Simulation summary

Y5ZnGa2 (I4/mcm) by r2SCAN -> zinc electric field gradient (Vzz) -0.23 ×10²¹ V/m², electric field gradient asymmetry η at the zinc nucleus 0.00, size of the Zn NMR quadrupolar coupling CQ 0.676 MHz, highest NQR transition frequency for Zn 0.203 MHz, gallium electric field gradient (Vzz) 3.30 ×10²¹ V/m², electric field gradient asymmetry η at the gallium nucleus 0.62
Cu5 Mg16 Y5 (Cmcm, orthorhombic) by r2SCAN -> ⟨V_Bader⟩(Y) 18.9 Å3, ⟨V_Bader⟩(Mg) 17.1 Å3, ⟨V_Bader⟩(Cu) 39.9 Å3
Ca2 Rh2 Sr3 (C2/m, monoclinic) by r2SCAN -> elastic stiffness constant C46 -3.8 GPa
Ag17 Cu3 (P1, triclinic) by r2SCAN -> n(Cu 3d) per atom summed over filled states 9.8, centroid of the occupied Cu 3d PDOS (EF = 0) -2.44 eV, n(Ag 4d) per atom summed over filled states 9.9, centroid of the occupied Ag 4d PDOS (EF = 0) -4.84 eV
La1 Mo1 N3 (P4mm, tetragonal) by r2SCAN -> n(N 2p) per atom summed over filled states 3.9, centroid of the occupied N 2p PDOS (EF = 0) -2.98 eV
Pd1 Pt1 Ti2 (P4/mmm, tetragonal) by r2SCAN -> dNN(Ti–Pd) 2.78 Å, dNN(Ti–Pt) 2.78 Å
Cd1 F7 Mo1 Tl1 (Cmcm, orthorhombic) by r2SCAN+U shifted to the HSE06 gap -> refractive index na at 589 nm 1.72, b-axis refractive index at 589 nm 1.73, refractive index for 589 nm light polarised parallel to the c-axis 1.69
S1 Sc3 Te1 (P2₁/m, monoclinic) by r2SCAN -> ε2 at 3 eV excluding the intraband (Drude) term 7.0, ε2 at 5 eV excluding the intraband (Drude) term 6.9